HSE06 (partly with r2SCAN force constants) + T-matrix gives Sr_Ga in gallium nitride (GaN) (q = -1) (remark: not checked against measurements; the defect's scattering is probably a little low; a weak resonance can come from the cell's size; from a small supercell, whose images affect the defect strongly) a ν_res for phonon scattering of 2.8 THz.

r2SCAN + T-matrix predicts that Mo_B in zinc-blende BP (space group No. 216) (q = +1, spin state 2S = 2) (remark: not checked against measurements; leaves out scattering by the defect's spin or reorientation) has a ν_res for phonon scattering of 3.2 THz.

HSE06 (partly with r2SCAN force constants) + T-matrix predicts that Be_C in beta-SiC (relaxed off-site Be, interstitial–vacancy-like configuration, defect charge +4) (remark: not checked against measurements; the defect's scattering is probably a little low; a weak resonance can come from the cell's size; from a small supercell, whose images affect the defect strongly) has a ν_res for phonon scattering of 5.9 THz.

r2SCAN + T-matrix gives In on Si's site in diamond cubic Si (space group Fd-3m) (charge -1) (remark: not checked against measurements) a ν_res for phonon scattering of 2.4 THz.